Calculated properties

Q: What does r²SCAN+U give for the zinc cobalt iridium oxide ZnCoIrO$_{6}$ (P-31c)?
A: The unscreened plasma frequency is 1.00 eV, the rms electron group velocity at E$_{F}$ is 1.00 ×10⁵ m/s, the ρ$_{0}$ × λ is 53.3 ×10⁻¹⁶ Ω m², the smallest intraband plasma frequency is 0.98 eV, the plasma frequency along the direction where it is highest is 1.05 eV and the product of bulk resistivity and mean free path (ρ$_{0λ}$) along the optimal axis is 44.2 ×10⁻¹⁶ Ω m².

Task: estimate the r2SCAN result for Fe5Rh3 (Cmmm).
Answer: log-log slope of magnetic moment versus volume 0.30 and K 209 GPa

Q: What does r2SCAN give for Ni2Ir2Cu (P-1)?
A: The calculated bandgap is 0.00 eV.

As measured, LuMnO3 (P63cm) has an ordered moment of 3.7 μB (hexagonal, for Mn, 4.2 K).
Task: estimate the HSE06 result for h-lutetium manganite (P6$_{3}$cm).
Answer: maximum absolute local magnetic moment on Mn (atomic-sphere integration) 3.26 μB

Task: estimate the r²SCAN+rVV10 result for the rubidium thallium cerium sulfide Rb$_{3}$TlCe$_{3}$S$_{8}$ (R-3m).
Answer: local magnetic moment on Ce 0.65 μB

Q: What does HSE06 give for Mg6ZnCrO8 (P4/mmm)?
A: The maximum absolute local magnetic moment on Cr (atomic-sphere integration) is 3.20 μB.

Q: What does HSE06 give for Ag$_{2}$Bi$_{2}$S$_{3}$Cl$_{2}$ (P-1)?
A: The calculated bandgap is 2.60 eV.

Task: estimate the r2SCAN result for Ta$_{2}$SiH (I4/mcm).
Answer: interband contribution to ε$_{2}$ at 3 eV 17 and interband contribution to ε$_{2}$ at 5 eV 9.5

Task: estimate the r²SCAN+U result for CuMnTaO6 (P42nm).
Answer: energy above the ground-state hull 54 meV atom⁻¹, density 7.12 g/cm3 and formation energy with SOC -1.995 eV atom⁻¹

Q: What does r²SCAN+U+rVV10 shifted to the HSE06 gap give for the rubidium thallium manganese chloride Rb$_{3}$Tl$_{3}$MnCl$_{8}$ (R-3m)?
A: The n(0) is 1.74, the optical permittivity ε$_{opt}$ is 3.02, the n(589 nm) is 1.78, the long-wavelength birefringence is 0.027, the birefringence at a wavelength of 589 nm is 0.031 and the V-number is 28.

Task: estimate the r2SCAN result for the Mg-In-Ga compound Mg$_{2}$In$_{5}$Ga$_{2}$ (P-1).
Answer: unscreened plasma frequency 6.84 eV, rms electron group velocity at E$_{F}$ 10.3 ×10⁵ m/s, ρ$_{0}$ × λ 11.5 ×10⁻¹⁶ Ω m², smallest intraband plasma frequency 6.11 eV, plasma frequency along the direction where it is highest 7.41 eV and product of bulk resistivity and mean free path (ρ$_{0λ}$) along the optimal axis 10.1 ×10⁻¹⁶ Ω m²

Task: estimate the r²SCAN+rVV10 result for ZrAt$_{2}$ (P2$_{1}$/m).
Answer: volume 34.8 Å³ per atom